Calculated properties

aqueous acid–base equilibrium [W(OH)4(H2O)2] ⇌ H⁺ + [W(OH)5(H2O)]⁻
functional: ωB97M-V/C-PCM//B3LYP-D4 with no outer waters and a literature proton hydration energy
remark: the same calculation in ωB97M-V/SMD missed its lab check
pKa at 25 °C: 8.7